DFT results

Crystal & Space group & Theory & Isochoric specific heat at 298 K [J/(g K)] \\
\hline
PbMn(SO4)2 & P43212 & r2SCAN+U & 0.443 \\